Calculated properties

| compound | space group | case | theory | remark | defect formation energy [eV] |
|---|---|---|---|---|---|
| Rb2KAt3 | P-3m1 | V_K^{0} defect, 24-atom supercell, elemental reference states | r2SCAN meta-GGA | - | 4.36 |
| Ge2Sb4SeTe7 | Pm | neutral Se-on-Sb antisite (site 1 of 4), 28-atom cell, from the pure elements | HSE06 hybrid DFT | doubtful: it includes the strain energy of another functional's geometry | 0.90 |